DFT results

When triclinic C4H10Se (P1, no. 1) (+1.5% isotropic strain within the (010) plane) is calculated with TASK, the hole mass (harmonic mean over directions) is 4.693 m_e.
When cubic BaSrLuFeO6 (F-43m, no. 216) is calculated with WC (remark: doubtful), the hole mass (harmonic mean over directions) is 1.389 m_e.